{"compound": "Zr2CoNiSi2", "space_group": "C2/m", "system": "+0.75% uniaxial deformation along [100]", "method": "DFT-r2SCAN", "electronic DOS in a window of about ±0.2 eV centered on the Fermi energy [states/eV per atom]": 0.543, "elastic strain energy [meV per atom]": 0.764, "uniaxial stress σ (positive in tension) [GPa]": 2.122}
{"compound": "LuNb2Al4", "space_group": "I4/mmm", "system": "biaxially strained by +2% in the (001) plane", "method": "DFT-PBEsol", "electronic DOS in a window of about ±0.2 eV centered on the Fermi energy [states/eV per atom]": 0.545, "elastic strain energy [meV per atom]": 10.79, "avg. in-plane stress (+ = tension) [GPa]": 4.430}
{"compound": "La2RhNiB2N2", "space_group": "P-4m2", "method": "TM", "electronic DOS in a window of about ±0.2 eV centered on the Fermi energy [states/eV per atom]": 0.292}
{"compound": "V4Ta5", "space_group": "I4/mmm", "method": "DFT-PBEsol", "electronic DOS in a window of about ±0.2 eV centered on the Fermi energy [states/eV per atom]": 1.470}
{"compound": "BaNiPdP4", "space_group": "I-4m2", "method": "HSEsol", "electronic DOS in a window of about ±0.2 eV centered on the Fermi energy [states/eV per atom]": 0.244}
{"compound": "W2Co3PtNi2", "space_group": "Pmm2", "system": "+1.5% uniaxial deformation along [001]", "method": "N12", "electronic DOS in a window of about ±0.2 eV centered on the Fermi energy [states/eV per atom]": 0.797, "elastic strain energy [meV per atom]": 1.650, "uniaxial stress σ (positive in tension) [GPa]": 3.091}
{"compound": "SiTe2", "space_group": "P63/mmc", "method": "DFT-HSE06", "remark": "doubtful", "electronic DOS in a window of about ±0.2 eV centered on the Fermi energy [states/eV per atom]": 0.506}
{"compound": "Ti5WCo4", "space_group": "P4/mmm", "system": "under 5 GPa pressure", "method": "BLYP", "electronic DOS in a window of about ±0.2 eV centered on the Fermi energy [states/eV per atom]": 1.035}
{"compound": "BaAg2Ga", "space_group": "R-3m", "method": "optB86b-vdW", "electronic DOS in a window of about ±0.2 eV centered on the Fermi energy [states/eV per atom]": 0.603, "⟨vF⟩ [10⁵ m/s]": 5.285}
{"compound": "MoP2", "space_group": "C2/m", "method": "MS1", "electronic DOS in a window of about ±0.2 eV centered on the Fermi energy [states/eV per atom]": 0.195}
{"compound": "Mg6Pd2AlGa", "space_group": "Pmm2", "system": "-1% uniaxial strain along [010]", "method": "LAK", "electronic DOS in a window of about ±0.2 eV centered on the Fermi energy [states/eV per atom]": 0.338}
{"compound": "Ti4SnC2Se", "space_group": "P-6m2", "system": "under 10 GPa pressure", "method": "rev-vdW-DF2", "electronic DOS in a window of about ±0.2 eV centered on the Fermi energy [states/eV per atom]": 0.424}